Al3ZnMg2 (R-3m) by r2SCAN => D_calc 3.02 g cm⁻³, energy relative to competing phases 24 meV per atom, cohesive energy 2.64 eV/atom, electronic DOS g(EF) 0.42 per eV per atom
MoCa2O4 (Pbca) by HSE06 => atomic volume 13.1 Å³/atom
NaLiTe (Pnma) by DD-RSH-CAM with spin-orbit coupling => calculated band-gap energy 3.63 eV
Na4SnO4 (P-1) by HSE06 => lattice thermal conductivity κa at room temperature (Boltzmann transport, HSE06 hybrid functional) 2.88 W m-1 K-1, phononic thermal conductivity κph parallel to the crystallographic b axis at room temperature from the BTE at the HSE06 level 2.86 W m-1 K-1, BTE-predicted c-direction phonon thermal conductivity κph at room temperature in HSE06 2.78 W m-1 K-1, phonon mean free path at 50% cumulative lattice thermal conductivity at room temperature (BTE, HSE06) 19.5 nm, isotopically pure mean κL at room temperature (HSE06, BTE) 2.88 W m-1 K-1, four-phonon scattering rate normalized to the total rate for heat-carrying phonons at room temperature (BTE at the HSE06 level) 9.0 %
PtCaP (Pmc21), (120) slab by r2SCAN+rVV10 => workfunction 3.92 eV
GdLiO2 (Pnma), (101) slab by r2SCAN => specific surface energy 1.06 J m-2
zircon-type VScO4 (I41/amd) by r2SCAN => E_f -3.14 eV/atom
Al4Cu3Co (P4/mmm) by r2SCAN, quasi-harmonic to first order => r2SCAN-calculated average linear thermal expansivity at room temperature 14.0 ppm/K, average linear thermal expansion coefficient from 300 to 1000 K calculated with r2SCAN 15.0 ppm/K, average Grüneisen parameter at room temperature (r2SCAN) 2.00, thermal pressure coefficient αK_T at room temperature calculated with r²SCAN 5.95 MPa/K
Sn2Sb2Te4S (P-3m1) by r2SCAN+rVV10, without spin-orbit coupling, over all directions => conduction-band effective mass 0.17 m_e
ZnCo2Si (P4/mmm), (103) slab, spin polarisation off by PBEsol => workfunction 4.73 eV
ZnSm5 (Cmcm) by r2SCAN => shear modulus 19 GPa, Young's modulus 48 GPa
NaInSe2 (R-3m) by r2SCAN+rVV10, without spin-orbit coupling, at 300 K => electron density-of-states effective mass 0.80 m_e, hole density-of-states effective mass 4.08 m_e